First-principles data

Q: What does GGA-PBE give for Sr₂RuNbO₆ [P4/mmm, no. 123] (biaxially strained by +1.6% in the (110) plane)?
A: The lattice strain Δd/d_0 of the (110) planes is -1.267 %.

Q: What does GGA-PBEsol give for Ni₂AsBr [P-6m2, no. 187] (under 15 GPa)?
A: The density of states within about 0.2 eV of the Fermi energy is 0.486 states/eV per atom and the avg. Fermi velocity v_F is 4.358 10⁵ m/s.